compound; symmetry; case; functional; result; experiment
AgNaSn2Br6; R3, #146; -; SevenNet-0 (machine-learned potential); formation energy per atom -0.96 eV atom⁻¹; -
RuCuGa2; Fm-3m, #225; -; DFT-PBEsol; "average DOS within approximately ±0.2 eV of the Fermi level 0.475 states/eV per atom; Fermi velocity averaged over the Fermi surface 6.319 10⁵ m/s; Voigt–Reuss–Hill shear modulus 25.50 GPa; isotropic Young's modulus in the Voigt–Reuss–Hill (VRH) scheme 72.97 GPa; C11 178.3 GPa; C12 175.1 GPa"; -
CuAl3; P2/c, #13; -; rev-vdW-DF2; average DOS within approximately ±0.2 eV of the Fermi level 0.335 states/eV per atom; -
LiBiOSe; P4/nmm; -0.75% biaxial strain in the (001) plane; DFT (r2SCAN); "a-axis lattice constant 3.944 Å; c 9.061 Å; density 7.326 g/cm³; average nearest-neighbor distance ⟨d_NN⟩ 2.428 Å; min. O–1NN distance 2.329 Å; longest O–neighbour distance in the first coordination sphere 2.329 Å"; -
ZnO; P42/mnm; -; LDA+U; static dielectric constant κ 7.8; ZnO (P63mc): static permittivity 8.8 (longitudinal-mode transducer)
MgNbPd6; P4/mmm, #123; -; SG4; formation energy per atom -0.53 eV atom⁻¹; -
1T-SiTe2; P-3m1; -2% uniaxial strain along [11-20]; BEEF-vdW; lowest ω_opt(Γ) (< 0 if imaginary) 77.19 cm-1; -
Cu10AgAu; C2/m, #12; -; N12; formation energy per atom 0.01 eV atom⁻¹; -
WTi2C2Si; P6_3/mmc, #194; -; DFT-PBEsol; volume 11.8 Å³ per atom; -
Ta2NiIrPt2Zn2; C222, #21; -; AM05; volume 14.4 Å³ per atom; -
Mg2ZnO3; P4_2/mmc, #131; -; DFT (r2SCAN); volume 14.4 Å³ per atom; -
In5GaS8; I-4; +2% uniaxial strain along [110], other dimensions held; DFT (LDA); average DOS within approximately ±0.4 eV of the Fermi level 0.265 states/eV per atom; -